Simulation summary

[r2SCAN+rVV10] a-HfO2 (F coverage: 6.7 nm⁻²), reaction F* + aniline → NHPh* + HF, in-plane cell area 1.19 nm² (remark: one patch of a glass that a learned potential made; the slab has a lower form): bond distance of the new N-Hf bond in the final state = 2.33 Å